DFT results

compound & symmetry & case & method & remark & result \\
\hline
amorphous Ga2O3 & - & Ga atom (bonded to 4 O; 3.27 Å from the defect) at an O vacancy holding one H (charge +1; as H on metal; the missing O was bonded to 3 Ga; nearest metals Ga at 2.0 Å, Ga at 2.0 Å, Ga at 2.2 Å, Ga at 3.1 Å and Ga at 3.3 Å) & r²SCAN & such values missed their lab check; a learned potential made the glass & quadrupole coupling C_Q of ⁷¹Ga 16.7 MHz; field-gradient asymmetry η 0.69 \\
interstitial H near the interface of pseudomorphic Ge on Si(001) & - & 5.8 Å into the Ge from interface 1, bonded to 2 Ge at charge +1, bonded to 1 Ge at charge -1 & HSE & one site in one model; one charge is only metastable; a charge may be bound only by the small cell; this method missed its lab check & transition level above valence band of Ge (0/-1) -0.25 eV; transition level below conduction band of Ge (0/-1) 0.69 eV; transition level above valence band of Si (0/-1) 0.71 eV; transition level below conduction band of Si (0/-1) 0.41 eV \\
reactant-complex minimum on the gas-phase potential energy surface for the silylation GaF$_{3}$ + Si$_{2}$Cl$_{6}$ → Ga(SiCl$_{3}$)F$_{2}$ + SiCl$_{3}$F & - & singlet & ωB97X-D3(BJ) & - & entropy at 298 K and 1 bar relative to the separated reactants -152.6 J/(mol K); Ga-Cl distance (additional bond between the two reactants) 2.43 Å; Ga-Cl Mayer bond order (additional bond between the two reactants) 0.39; total Hirshfeld charge on the first reactant's atoms -0.24 e \\
Au (gold) & Fm$\bar{3}$m & interstitial H at the coherent twin boundary on (111) & r2SCAN (VASP) & - & Bader charge of H (on the lowest site in the fault) 0.0 e; shortest H-Au distance (on the lowest site in the fault) 1.887 Å; Bader charge of H (far from the fault) 0.0 e; shortest H-Au distance (far from the fault) 1.893 Å; relaxation volume (far from the fault) 4.9 Å³ \\
antipolar orthorhombic (Pbca) HfO2 with Gd on 6.25% of the cation sites and F on 3.12% of the anion sites & - & stress-free, one quasi-random Hf30Gd2O62F2 cell & GGA-PBEsol & not checked against measurements & shortest edge of the pseudocubic cell 5.015 Å; middle edge of the pseudocubic cell 5.077 Å; longest edge of the pseudocubic cell 5.240 Å \\
monoclinic (P21/c) Hf$_{0.5}$Zr$_{0.5}$O$_{2}$ where La occupies 3.12% of the cation sites and H occupies 1.56% of the anion sites & - & stress-free, one quasi-random Zr16Hf15LaO63H cell & HSE & not checked against measurements & shortest edge of the pseudocubic cell 5.157 Å; middle edge of the pseudocubic cell 5.199 Å; longest edge of the pseudocubic cell 5.324 Å \\
monoclinic zirconium(IV) oxide & - & Mo in an interstitial position (Mo$_{\mathrm{i}}$) & DD-RSH-CAM & a lower state may be missing; less sure for a partly filled d or f shell; a charge may not be stable; this method missed its lab check & transition level above valence band (0/-1) 5.80 eV; transition level below conduction band (0/-1) 0.53 eV; transition level above valence band (-1/-2) 5.89 eV; transition level below conduction band (-1/-2) 0.44 eV \\
amorphous In-Zn oxide (In:Zn = 5:1) & - & O atom (neighbours In at 2.06 Å (which has 5 O), Zn at 2.10 Å (4 O), Zn at 2.15 Å (5 O), In at 2.29 Å (5 O); 2.8 Å from the defect) at an O vacancy (charge +2; the missing O was bonded to 2 In and 1 Zn; nearest metals Zn at 2.3 Å, In at 2.5 Å, In at 2.9 Å, Zn at 3.2 Å and In at 3.2 Å) & LAK with a full core hole on r2SCAN geometries & such values missed their lab check; a learned potential made the glass & shift of the onset of the O K-edge absorption (relative to the same atom without the defect) -0.15 eV; shift of the centroid of the O K-edge absorption (relative to the same atom without the defect) 0.00 eV \\